Computed values

Zr₃SnO₈ in I4̄2m by r2SCAN, harmonic -> lowest zone-center optical phonon frequency from r2SCAN (imaginary modes shown as negative) 44 1/cm, r2SCAN frequency of the highest-lying Γ phonon before the LO-TO correction 717 1/cm, lowest cell-doubling phonon frequency (r2SCAN, negative if imaginary) -38 1/cm, largest imaginary phonon frequency (r2SCAN, given as negative, 0 if none) -38 1/cm, maximum phonon wavenumber at the r2SCAN level 748 1/cm
PrTiN₂ in Pmmn by r2SCAN, harmonic -> lowest zone-center optical phonon frequency from r2SCAN (imaginary modes shown as negative) 96 1/cm, r2SCAN frequency of the highest-lying Γ phonon before the LO-TO correction 632 1/cm, lowest cell-doubling phonon frequency (r2SCAN, negative if imaginary) 57 1/cm, largest imaginary phonon frequency (r2SCAN, given as negative, 0 if none) 0 1/cm, maximum phonon wavenumber at the r2SCAN level 696 1/cm, mode-averaged phonon frequency ω_avg from the r2SCAN meta-GGA 324 1/cm